First-principles data

When In migration by the vacancy mechanism in RuAl [Pm-3m] (on Al's site, paired with a vacancy of Al) is calculated with r²SCAN (remark: a structure wasn't relaxed in its final electronic state; in the lowest pair an atom of Ru has filled the Al vacancy and left its own site empty), the Bader charge of In (in the lowest state) is 0.44 e, the magnetic moment of In (in the lowest state) is 0 μB, the relaxation volume (in the lowest state) is 5.2 Å³, the shortest In-Ru distance (in the lowest state) is 2.62 Å and the shortest In-Al distance (in the lowest state) is 2.93 Å.